Simulation summary

Formula  Case  Functional  Remark  Equilibrium trap charge state with the Fermi level at Ev of Si0.5Ge0.5 [e]  Favored charge state under n-type-limit conditions, EF = EC of Si0.5Ge0.5 [e]
regular Si–Si bond with an extra H near the interface of SiO2 on Si0.5Ge0.5(001) strained to the silicon lattice  located in Si0.5Ge0.5, interface 1 at a distance of 1.6 Å  r2SCAN meta-GGA  one site in one model; shallow levels aren't counted; its depth differs with its charge  1  -1